Simulation summary

We ran r2SCAN+U on juangodoyite Na₂Cu(CO₃)₂ and found that its shear modulus is 21 GPa and its Young's modulus is 56 GPa. We ran r2SCAN+U+rVV10 on Tl₂Ni(H₂P₂O₇)₂·2H₂O (P1̄, triclinic) and found that its shear modulus is 12 GPa and its Young's modulus is 32 GPa. When PbPo (Fm-3m) is calculated with r2SCAN+rVV10, the shear modulus is 25 GPa and the Young's modulus is 63 GPa. We ran r2SCAN+rVV10 on alpha-B (R-3m) and found that its shear modulus is 211 GPa and its Young's modulus is 478 GPa. Experimentally, B (amorphous) has a Young's modulus of 441 GPa. Experimentally, B (phase not stated) has a shear modulus of 201 GPa (ceramic, ultrasonic velocity).